DFT results

Task: estimate the r2SCAN+U result for tetragonal InCuLiF6 [P42nm].
Answer: formation enthalpy -2.6 eV per atom

Task: estimate the r2SCAN+U result for CoMnO3 [C2/m].
Answer: formation enthalpy -1.6 eV per atom

Q: What does r2SCAN+U give for rhombohedral MnTeO2 [R-3m]?
A: The formation enthalpy is -1.3 eV per atom.

Q: What does r2SCAN+rVV10 give for monoclinic Nb2K3Se11 [P21/c]?
A: The formation enthalpy is -0.9 eV per atom.

Task: estimate the r²SCAN result for tetragonal Tl3LiO4 [I-42m].
Answer: formation enthalpy -0.9 eV per atom

Task: estimate the r²SCAN result for BaRu2Ga3 [Cmcm].
Answer: formation enthalpy -0.4 eV per atom

Task: estimate the r²SCAN result for orthorhombic Sn4Rh2Ca [Pnma].
Answer: formation enthalpy -0.6 eV per atom

Q: What does r²SCAN give for orthorhombic AgCu3Y4 [Pmmm]?
A: The formation enthalpy is -0.2 eV per atom.